When a C atom (bonded to 2 H, C and Al; one of 3 alike) of intact adsorbed AlEt3 on am-SiO2 with a surface concentration of 4.1 Si-CH3 moieties per nm² (coverage 0.69 per nm²) is calculated with HSE06 ΔSCF on r²SCAN+rVV10 geometries (remark: its lab check passed, but had no case like this; one small patch, and a learned potential made the glass; at best metastable, as a reacted form is lower), the C 1s XPS binding energy referred to the vacuum level of the surface before adsorption and calibrated to a single measured peak is 287.66 eV.
We ran RPBE ΔSCF on r²SCAN+rVV10 geometries on a C atom (in CH3Cl2Si; bonded to 3 H and Si) of reacted SiMeCl3 (split into CH3Cl2Si (on Ir) and Cl (on Ir)) on clean Ir(111) (coverage 0.98 per nm²) (remark: its lab check passed, but had no case like this; other products may be lower) and found that its C 1s core-electron binding energy (CEBE) from EF on a scale anchored to one measured line is 283.64 eV.
We ran PBEsol ΔSCF on r²SCAN+rVV10 geometries on a C atom (in C14H17Ru; bonded to 3 C and Ru; one of 2 alike) of the adsorbed product of the step Ru(EtCp)2 → C14H17Ru* + H* (Ru(EtCp)2 dissociates at a C-H bond of an ethyl's CH3) on Ru(0001), with a quarter layer of O in hcp hollows (2×2) (coverage 0.99 per nm²) (remark: its lab check passed, but had no case like this; the product may have lower forms; the hole is probably overscreened in this small cell) and found that its C 1s core-electron binding energy (CEBE) from EF on a scale anchored to one measured line is 284.87 eV.
When a C atom (bonded to 3 H and Al; one of 2 alike) of intact adsorbed AlMe2F on bare Cu(111) (coverage 1.14 per nm²) is calculated with r²SCAN ΔSCF on r²SCAN+rVV10 geometries (remark: its lab check passed, but had no case like this), the C 1s core-electron binding energy (CEBE) from EF on a scale anchored to one measured line is 282.78 eV.
When a C atom (in C2H5Zn; bonded to 2 H, C and Zn) of reacted ZnEt2 (split into C2H5Zn (on Ge) and C2H5 (on Ge)) on bare Ge(100) p(2×2) surface with tilted dimers (coverage 0.78 per nm²) is calculated with HSE06 ΔSCF on r²SCAN+rVV10 geometries (remark: its lab check passed, but had no case like this; other products may be lower), the C 1s XPS binding energy referred to the vacuum level of the surface before adsorption and calibrated to a single measured peak is 288.28 eV.
We ran HSE06 ΔSCF on r²SCAN+rVV10 geometries on a C atom (bonded to 2 H, C and S) of intact adsorbed EtSH on amorphous InGaZnO4 with 6.9 OH per nm² (coverage 0.86 per nm²) (remark: its lab check passed, but had no case like this; one small patch, and a learned potential made the glass; the surface is metastable, as it has a lower form) and found that its C 1s XPS binding energy referred to the vacuum level of the surface before adsorption and calibrated to a single measured peak is 290.88 eV.
We ran PBEsol ΔSCF on r²SCAN+rVV10 geometries on a C atom (in C4H10AlO; bonded to 3 H and Al) of reacted AlMe2(OiPr) (split into C4H10AlO (on Al and Ru) and CH3 (on Ru)) on clean RuAl(110) (coverage 1.00 per nm²) (remark: its lab check passed, but had no case like this; other products may be lower; the hole is probably overscreened in this small cell) and found that its C 1s core-electron binding energy (CEBE) from EF on a scale anchored to one measured line is 283.70 eV.
When a C atom (bonded to H, 2 C and Mg, and to Rh of the surface) of intact adsorbed MgCp2 on clean Rh(111) (coverage 1.01 per nm²) is calculated with r²SCAN ΔSCF on r²SCAN+rVV10 geometries (remark: its lab check passed, but had no case like this; partly dissociated, with a bond stretched by over 18%; at best metastable, as a reacted form is lower), the C 1s core-electron binding energy (CEBE) from EF on a scale anchored to one measured line is 284.05 eV.
When a C atom (bonded to 3 H and Si; one of 3 alike) of intact adsorbed SiHMe3 on OH-terminated amorphous HfO2 (6.7 OH nm⁻²) (coverage 0.84 per nm²) is calculated with r²SCAN ΔSCF on r²SCAN+rVV10 geometries (remark: its lab check passed, but had no case like this; one small patch, and a learned potential made the glass), the C 1s XPS binding energy referred to the vacuum level of the surface before adsorption and calibrated to a single measured peak is 289.06 eV.
We ran PBEsol ΔSCF on r²SCAN+rVV10 geometries on a C atom (bonded to 3 F and C; one of 2 alike) of intact adsorbed hexafluoroacetylacetone (enol) on NiSi(010) (clean surface, Pnma indexing, b = shortest axis) (coverage 0.89 per nm²) (remark: its lab check passed, but had no case like this; the thin slab distorts; the surface is metastable, as it has a lower form) and found that its C 1s core-electron binding energy (CEBE) from EF on a scale anchored to one measured line is 291.64 eV.
When a C atom (in CH3; bonded to 3 H, and to Si of the surface) of reacted HfCp2Me2 (split into C11H13ClHf (with Cl from the slab, with no bond to the surface) and CH3 (on Si)) on (2×1)-reconstructed Si(100) surface with each dimer atom capped by one Cl (coverage 0.85 per nm²) is calculated with HSE06 ΔSCF on r²SCAN+rVV10 geometries (remark: its lab check passed, but had no case like this; other products may be lower), the C 1s XPS binding energy referred to the vacuum level of the surface before adsorption and calibrated to a single measured peak is 289.11 eV.
We ran r²SCAN ΔSCF on r²SCAN+rVV10 geometries on a surface C atom (bonded to 4 C; 1.6 Å below the surface's top heavy atom; one of 8 alike) of diamond(100)-(2×1), with one H on each dimer atom and found that its C 1s XPS binding energy on the vacuum scale with single-line experimental calibration is 288.58 eV.
When a C atom (bonded to H, C and N) of intact adsorbed pyrrole on pristine (001) facet of C54-type TiSi2 (coverage 0.64 per nm²) is calculated with PBEsol ΔSCF on r²SCAN+rVV10 geometries (remark: its lab check passed, but had no case like this; the thin slab distorts; the surface is metastable, as it has a lower form), the C 1s core-electron binding energy (CEBE) from EF on a scale anchored to one measured line is 285.23 eV.
We ran r²SCAN ΔSCF on r²SCAN+rVV10 geometries on a C atom (in C5H9N2, which has no bond to the surface; bonded to H and 2 N) of reacted 1,3-dimethylimidazol-2-ylidene (turned into C5H9N2 (with H from the slab, with no bond to the surface)) on Si0.5Ge0.5(100)-2×1 with 1 ML of H (one on every dimer atom) (coverage 0.82 per nm²) (remark: one random arrangement of the alloy; other products may be lower; a charge-transfer final state, so the main line may lie higher) and found that its C 1s XPS binding energy referred to the vacuum level of the surface before adsorption and calibrated to a single measured peak is 291.17 eV.
When a C atom (bonded to 3 H and Si; one of 3 alike) of intact adsorbed SiMe3(OMe) on bare NiAl(110) (coverage 1.08 per nm²) is calculated with PBEsol ΔSCF on r²SCAN+rVV10 geometries (remark: its lab check passed, but had no case like this; the hole is probably overscreened in this small cell), the C 1s core-electron binding energy (CEBE) from EF on a scale anchored to one measured line is 284.73 eV.
When a C atom (bonded to H and 3 C) of gaseous 1-isopropylcyclopentadiene (iPrCpH) (isolated molecule) is calculated with PBEsol ΔSCF on r²SCAN+rVV10 geometries, the C 1s XPS binding energy on the vacuum scale with single-line experimental calibration is 290.77 eV and the C 1s binding energy shift relative to C bonded to 4 H in gas-phase CH4 is -0.07 eV.
When a C atom (bonded to H and 2 C, and to 2 Co of the surface) of intact adsorbed acetylacetone (enol) on bare Co(0001) (coverage 1.19 per nm²) is calculated with PBEsol ΔSCF on r²SCAN+rVV10 geometries (remark: its lab check passed, but had no case like this), the C 1s core-electron binding energy (CEBE) from EF on a scale anchored to one measured line is 284.62 eV.
We ran HSE06 ΔSCF on r²SCAN+rVV10 geometries on a C atom (in CH3; bonded to 3 H, and to Al of the surface; one of 2 alike) of reacted AlMe3 (split into CH3Al (on O) and 2 × CH3 (on Al)) on bare α-Al2O3(0001) (coverage 0.73 per nm²) (remark: its lab check passed, but had no case like this; other products may be lower) and found that its C 1s XPS binding energy referred to the vacuum level of the surface before adsorption and calibrated to a single measured peak is 287.65 eV.
We ran r²SCAN ΔSCF on r²SCAN+rVV10 geometries on a C atom (in C2H4O; bonded to O and C, and to 3 W of the surface) of reacted acetic acid (split into C2H4O (on W) and O (on W)) on clean W(110) (coverage 0.88 per nm²) (remark: its lab check passed, but had no case like this; other products may be lower) and found that its C 1s core-electron binding energy (CEBE) from EF on a scale anchored to one measured line is 284.75 eV.
When a C atom (bonded to H, 2 C and Ru; one of 6 alike) of intact adsorbed (benzene)(1,3-cyclohexadiene)ruthenium on Mo(110) with one threefold-site O atom per two top-layer Mo atoms (2×1 periodicity) (coverage 0.89 per nm²) is calculated with PBEsol ΔSCF on r²SCAN+rVV10 geometries (remark: its lab check passed, but had no case like this; partly dissociated, with a bond stretched by over 18%; at best metastable, as a reacted form is lower), the C 1s core-electron binding energy (CEBE) from EF on a scale anchored to one measured line is 284.35 eV.
When a C atom (in C3H9Si; bonded to 3 H and Si, and to Al of the surface) of reacted SiMe3Cl (split into C3H9Si (on Al and N) and Cl (on Al)) on bare AlN(10-10) (coverage 1.08 per nm²) is calculated with PBEsol ΔSCF on r²SCAN+rVV10 geometries (remark: its lab check passed, but had no case like this; other products may be lower), the C 1s XPS binding energy referred to the vacuum level of the surface before adsorption and calibrated to a single measured peak is 289.77 eV.
When a C atom (in C6H18HfN3; bonded to 3 H and N; one of 6 alike) of the adsorbed product of the step N-H* + Hf(NMe2)4 → N-Hf(NMe2)3* + HNMe2 on β-Si3N4(10-10) slab terminated by 4.5 NH2 and 4.5 NH per square nanometer of surface (coverage 0.76 per nm²) is calculated with HSE06 ΔSCF on r²SCAN+rVV10 geometries (remark: its lab check passed, but had no case like this; the product may have lower forms), the C 1s XPS binding energy referred to the vacuum level of the surface before adsorption and calibrated to a single measured peak is 289.47 eV.
We ran PBEsol ΔSCF on r²SCAN+rVV10 geometries on a C atom (in C4H13N2OZr; bonded to 3 H and N; one of 4 alike) of the adsorbed product of the step O-Zr(NMe2)3* + H2O → O-Zr(NMe2)2(OH)* + HNMe2 (earlier: Zr(NMe2)4 binds at O-H and loses NMe2 as HNMe2) on hydroxylated (-111) surface of monoclinic ZrO2 with 4.5 bridging OH groups per nm² (coverage 0.75 per nm²) (remark: its lab check passed, but had no case like this; the product may have lower forms) and found that its C 1s XPS binding energy referred to the vacuum level of the surface before adsorption and calibrated to a single measured peak is 290.03 eV.
We ran r²SCAN ΔSCF on r²SCAN+rVV10 geometries on a C atom (bonded to H and 3 C; one of 3 alike) of gaseous tris(isopropylcyclopentadienyl)lanthanum (La(iPrCp)3) (isolated molecule) (remark: its lab check passed, but lacked some of these elements) and found that its C 1s XPS binding energy on the vacuum scale with single-line experimental calibration is 290.58 eV, its C 1s binding energy shift relative to C bonded to 4 H in gas-phase CH4 is -0.26 eV, its C 1s initial-state shift vs. C bound to 4 H in CH4(g) is 1.04 eV and its final-state term of ΔBE(C 1s) vs. gas-phase CH4 (reference C bonded to 4 H) is -1.30 eV.
We ran r²SCAN ΔSCF on r²SCAN+rVV10 geometries on a C atom (bonded to 3 H and Al; one of 2 alike) of gaseous fluorodimethylaluminium (AlMe2F) (isolated molecule) (remark: its lab check passed, but lacked some of these elements) and found that its C 1s XPS binding energy on the vacuum scale with single-line experimental calibration is 289.94 eV, its C 1s binding energy shift relative to C bonded to 4 H in gas-phase CH4 is -0.90 eV, its C 1s initial-state shift vs. C bound to 4 H in CH4(g) is -0.12 eV and its final-state term of ΔBE(C 1s) vs. gas-phase CH4 (reference C bonded to 4 H) is -0.78 eV.
When a C atom (bonded to 2 H, N and C) of gaseous butylamine (BuNH2) (isolated molecule) is calculated with HSE06 ΔSCF on r²SCAN+rVV10 geometries, the C 1s XPS binding energy on the vacuum scale with single-line experimental calibration is 291.29 eV and the C 1s binding energy shift relative to C bonded to 4 H in gas-phase CH4 is 0.45 eV.
When a C atom (in C5H7O2; bonded to 3 H and C; one of 2 alike) of reacted acetylacetone (enol) (split into C5H7O2 (on In) and H (on O)) on bare (111) surface of cubic bixbyite In2O3 (coverage 0.56 per nm²) is calculated with r²SCAN ΔSCF on r²SCAN+rVV10 geometries (remark: other products may be lower), the C 1s XPS binding energy referred to the vacuum level of the surface before adsorption and calibrated to a single measured peak is 290.27 eV.
We ran r²SCAN ΔSCF on r²SCAN+rVV10 geometries on a C atom (bonded to H and 2 C) of gaseous 4-methylamino-3-penten-2-one (Hacnac) (isolated molecule) and found that its C 1s XPS binding energy on the vacuum scale with single-line experimental calibration is 289.33 eV, its C 1s binding energy shift relative to C bonded to 4 H in gas-phase CH4 is -1.51 eV, its C 1s initial-state shift vs. C bound to 4 H in CH4(g) is -0.08 eV and its final-state term of ΔBE(C 1s) vs. gas-phase CH4 (reference C bonded to 4 H) is -1.43 eV.
We ran r²SCAN ΔSCF on r²SCAN+rVV10 geometries on a C atom (bonded to 3 H and P; one of 3 alike) of gaseous trimethyl(trimethylphosphine)gold (AuMe3(PMe3)) (isolated molecule) (remark: its lab check passed, but lacked some of these elements) and found that its C 1s XPS binding energy on the vacuum scale with single-line experimental calibration is 290.82 eV, its C 1s binding energy shift relative to C bonded to 4 H in gas-phase CH4 is -0.02 eV, its C 1s initial-state shift vs. C bound to 4 H in CH4(g) is 1.12 eV and its final-state term of ΔBE(C 1s) vs. gas-phase CH4 (reference C bonded to 4 H) is -1.14 eV.
We ran r²SCAN ΔSCF on r²SCAN+rVV10 geometries on a C atom (in C2H6GaO; bonded to 3 H and C) of the adsorbed product of the step O-GaEt2* + H2O → O-GaEt(OH)* + C2H6 (earlier: GaEt3 binds at O-H and loses Et as C2H6) on hydroxylated wurtzite ZnO(0001) with a bridging OH density of 5.6 × 10¹⁴ cm⁻² (coverage 0.92 per nm²) (remark: its lab check passed, but had no case like this; the slab has an unscreened polarization field; the slab's own field lowers the top's lines by roughly 0.2 eV against the substrate's; the product may have lower forms) and found that its C 1s XPS binding energy referred to the vacuum level of the surface before adsorption and calibrated to a single measured peak is 288.53 eV.
When a C atom (bonded to H and 2 N) of intact adsorbed imidazole on clean TiN(100) (coverage 0.86 per nm²) is calculated with PBEsol ΔSCF on r²SCAN+rVV10 geometries (remark: its lab check passed, but had no case like this; the hole is probably overscreened in this small cell), the C 1s core-electron binding energy (CEBE) from EF on a scale anchored to one measured line is 286.71 eV.